DFT results

## SrVH2O in I4/mcm
HSE06 results
computed E$_{g}$^dir: 3.14 eV

## NaCaTmBr6 in P-31c
HSE06 results
remark: 4f levels left out
computed E$_{g}$^dir: 5.59 eV

## KCeBr$_{5}$ in C2/c
HSE06 results
computed E$_{g}$^dir: 2.24 eV
computed band gap with SOC: 2.09 eV
computed direct gap E$_{g}$,dir with spin-orbit coupling included: 2.09 eV

## C10H6N2S2 in C2/c
HSE06 results
computed E$_{g}$^dir: 2.70 eV
computed band gap with SOC: 2.51 eV

## Rb$_{3}$Np$_{2}$PuSe$_{6}$ in C2/m
HSE06 results
computed E$_{g}$^dir: 1.79 eV

## La$_{2}$CuMnO$_{6}$ in C2/m
HSE06 results
computed E$_{g}$^dir: 3.00 eV

## NdDyH2I4 in P-6m2
HSE06 results
remark: 4f levels left out
computed E$_{g}$^dir: 3.77 eV
computed band gap with SOC: 3.40 eV
computed direct gap E$_{g}$,dir with spin-orbit coupling included: 3.65 eV

## Rb2Hg2UBr6 in C2/m
HSE06 results
computed E$_{g}$^dir: 2.42 eV

## Tl2Ce2US6 in C2/m
r²SCAN+rVV10 results
computed E$_{g}$^dir: 0.32 eV
computed band gap with SOC: 0.30 eV

## Sr2HfO4 in Pbam
HSE06 results
computed E$_{g}$^dir: 5.00 eV
computed band gap with SOC: 5.00 eV
computed direct gap E$_{g}$,dir with spin-orbit coupling included: 5.00 eV

## MgP$_{2}$O$_{6}$ in C2/c
GW (G0W0 from r²SCAN) results
computed E$_{g}$^dir: 9.80 eV
QP weight at the VBM: 0.82
CBM quasiparticle weight Z: 0.87

## RbAgSO$_{4}$ in P31c
HSE06 results
computed E$_{g}$^dir: 4.95 eV
computed band gap with SOC: 4.51 eV